With r2SCAN, we obtain for the bound C–vacancy pair, with the vacancy on the B site, in hafnium diboride [P6/mmm] (C coordinated by 3 B) a shortest C-B distance of 1.77 Å and a distance of C from the nearest ideal B site (a vacated one) of 0.00 Å.